{"compound": "cubic YPdAs", "space_group": "F-43m, no. 216", "method": "PET-OMAD-S+D3(BJ) (machine-learned potential)", "formation energy from the elements [eV atom⁻¹]": -1.11}
{"compound": "triclinic Pb2GeO4", "space_group": "P1, no. 1", "method": "rVV10", "formation energy from the elements [eV atom⁻¹]": -1.29}